LaAsTe(001)/cesium chloride (110) stack, fit 2 by r2SCAN+rVV10 with HSE06 band edges → valence offset (film less substrate) 3.48 eV, conduction offset (film less substrate) -2.66 eV
digallium pentatelluride (121) with a RbDyO2(10-14) overlayer, fit 2 by r2SCAN+rVV10 → work of separation 0.603 J/m², shortest distance across 1.81 Å, interface dipole -1.37 eV
molybdenum diselenide (0001) with a magnesium metavanadate (10-1) overlayer, fit 2 by r2SCAN+rVV10 → work of separation 0.318 J/m², shortest distance across 3.00 Å, interface dipole 0.148 eV
zirconium diselenide (0001) with a LuIr2(111) overlayer by r2SCAN+rVV10 → shortest distance across 2.48 Å, interface dipole -1.43 eV
molybdenum ditelluride/WSi2N4 heterobilayer by HSE06 with r2SCAN's spin-orbit shift → calculated lower sheet's gap 2.73 eV, calculated upper sheet's gap 1.37 eV
R-3m SrSn2As2(0001) on Pm-3m RbAu(110) by r2SCAN+rVV10 → shortest distance across 2.89 Å, interface dipole 1.23 eV
palladium(110) with a PrPt2(110) overlayer, fit 3 by r2SCAN+rVV10 → work of separation 4.16 J/m², shortest distance across 2.72 Å, contact potential -1.28 eV
P63mc CdSe(0001)A on P-3m1 BaMg2P2(0001) by r2SCAN+rVV10 with HSE06 band edges → valence offset (film less substrate) -0.475 eV, conduction offset (film less substrate) -0.774 eV
CaMg2Sb2(0001)/gallium arsenide (100) stack, fit 4 by r2SCAN+rVV10 with HSE06 band edges → valence offset (film less substrate) -0.129 eV, conduction offset (film less substrate) -0.261 eV
Ni3Sn4(001) with a titanium carbide (100) overlayer by r2SCAN+rVV10 → work of separation 1.74 J/m², shortest distance across 1.98 Å, contact potential 0.182 eV
palladium silicide (0001) with a tin(101) overlayer, fit 3 by r2SCAN+rVV10 → work of separation 2.02 J/m², shortest distance across 2.68 Å, contact potential -0.247 eV
Fm-3m TiN(100) on Fm-3m Be2C(111) by r2SCAN+rVV10 with HSE06 band edges (remark: this method failed a lab check: a barrier's change between two metals on one substrate) → electron barrier 1.34 eV, hole barrier 0.570 eV
tantalum diboride (0001) with a CoPt(101) overlayer by r2SCAN+rVV10 → work of separation 5.27 J/m², shortest distance across 2.44 Å, contact potential 0.192 eV
P63/mmc Pt2Si3(0001) on Im-3m Mo(110), fit 2 by r2SCAN+rVV10 → work of separation 3.96 J/m², shortest distance across 2.41 Å, contact potential -0.316 eV
La0.5Y0.5Al0.5Sc0.5O3/AgTa0.5Nb0.5O3 on SrTiO3(001) by a dielectric-dependent hybrid + spin-orbit coupling → hole barrier from the first layer into the second -0.906 eV, calculated first layer's gap 6.67 eV, calculated second layer's gap 2.64 eV
bilayer CuBiP2Se6 (space group 148) by r2SCAN+rVV10 → normal stiffness 44.4 GPa/nm, shear stiffness 14.2 GPa/nm, gap between the layers' outermost nuclei 3.21 Å
Mo3Al2C(110) with a bismuth(01-12) overlayer by r2SCAN+rVV10 → work of separation 1.97 J/m², shortest distance across 2.72 Å, contact potential -0.258 eV
Bi2Se3O10(11-1) with a cesium peroxide (010) overlayer by r2SCAN+rVV10 → work of separation 0.617 J/m², shortest distance across 2.18 Å, interface dipole -1.58 eV
P63/mmc TiSe(10-10) on I-42d AgAlSe2(110) by r2SCAN+rVV10 (remark: this method failed a lab check: work of separation) → work of separation 0.828 J/m²
Ba3GeO(010)/cubic lanthanum aluminate (100) stack by r2SCAN+rVV10 with HSE06 band edges → valence offset (film less substrate) 3.69 eV, conduction offset (film less substrate) -0.598 eV
trigonal lanthanum oxide (0001) with a Sc3InN(111) overlayer by r2SCAN+rVV10 → shortest distance across 2.05 Å, interface dipole 2.77 eV
film of tantalum(100) on Ba3GeO(010) by r2SCAN+rVV10 with HSE06 band edges (remark: this method failed a lab check: a barrier's change between two metals on one substrate) → electron barrier 0.488 eV, hole barrier 0.0924 eV
bismuth oxyselenide (112)/strontium tungstate (101) stack by r2SCAN+rVV10 with HSE06 band edges → valence offset (film less substrate) 2.50 eV, conduction offset (film less substrate) -2.50 eV
orthorhombic CaF2 by r2SCAN+rVV10 → density 3.58 g/cm³, energy above competing phases 24 meV/atom, cohesive energy 5.59 eV/atom; vs measured: CaF2 (CaF2 type, Fm-3m): density 3.18 g/cm³; CaF2 (Fm-3m): cohesive energy 370 kcal/mol (total bonding energy per mole of formula units)